Calculated properties

## melt-quenched amorphous (Ta2O5)0.352(Y2O3)0.287(HfO2)0.361
r2SCAN+rVV10 results
remark: a learned potential made the glass
density: 7.513 g/cm³
Young's modulus: 115.813 GPa
mean coordination of the cations: 6.315
mean bond length: 2.134 Å
formation energy: -3.477 eV/atom

## melt-quenched amorphous Si95H5 (at.%, density 2.335 g/cm³)
r2SCAN+rVV10 results
remark: a learned potential made the glass
Young's modulus: 117.636 GPa
mean bond length: 2.344 Å
formation energy: 0.256 eV/atom
pressure: 1.939 GPa

## melt-quenched amorphous Zr0.56Hf0.37La0.07O1.087N0.585
r2SCAN+rVV10 results
remark: a learned potential made the glass
density: 7.10 g/cm³

## amorphous Al47Hf36La17 oxide
r2SCAN+rVV10 results
remark: a learned potential made the glass; this method failed its lab check; its conductivities tend to be low
Allen-Feldman thermal conductivity (100 K): 0.361 W/(m K)
Allen-Feldman thermal conductivity (150 K): 0.519 W/(m K)
Allen-Feldman thermal conductivity (200 K): 0.643 W/(m K)
Allen-Feldman thermal conductivity (250 K): 0.735 W/(m K)
Allen-Feldman thermal conductivity (400 K): 0.890 W/(m K)
Allen-Feldman thermal conductivity (500 K): 0.940 W/(m K)

## melt-quenched amorphous (ZrO2)0.424(TiO2)0.4(Al2O3)0.176
r2SCAN with HSE06's shift results
remark: a learned potential made the glass
computed Tauc gap: 4.471 eV
refractive index at 633 nm: 2.121

## melt-quenched amorphous (Al2O3)0.299(HfO2)0.416(MgO)0.286
r2SCAN results
remark: a learned potential made the glass
static dielectric constant: 11.602

## amorphous In41Sn35Ga24 oxide
r2SCAN+rVV10 results
remark: a learned potential made the glass
density: 6.460 g/cm³
Young's modulus: 118.767 GPa
mean coordination of the cations: 5.509
mean bond length: 2.071 Å
formation energy: -1.822 eV/atom

## amorphous Zn73Hf19In8 oxide
r2SCAN+rVV10 results
remark: a learned potential made the glass
Cahill-Pohl minimum thermal conductivity at 300 K: 0.87 W/(m K)
Cahill-Pohl minimum thermal conductivity at high temperature: 0.96 W/(m K)
longitudinal speed of sound: 4.69 km/s
transverse speed of sound: 2.28 km/s

## melt-quenched amorphous (ZnO)0.61(SnO2)0.39
r2SCAN+rVV10 results
remark: a learned potential made the glass; this method failed its lab check; its conductivities tend to be low
Allen-Feldman thermal conductivity at 300 K: 0.813 W/(m K)
thermal diffusivity at 300 K: 0.307 mm²/s

## melt-quenched amorphous Hf18.18Si18.18N18.18O45.45 (at.%), substitutional C impurity at the O site, mean over sites
HSE06 results
remark: this method missed its lab check in oxides; a learned potential made the glass; only 1 of 6 sites gave a value
vertical level above valence band (charge 0 to -1): 4.64 eV
vertical level below conduction band (charge 0 to -1): -0.37 eV

## a-W70Al30 (at.%)
r2SCAN results
remark: a learned potential made the glass; some cells are partly ordered
Kubo-Greenwood resistivity at 300 K: 190 μΩ cm

## amorphous As30Ge12S32Te26
r2SCAN+rVV10 results
remark: a learned potential made the glass
density: 4.24 g/cm³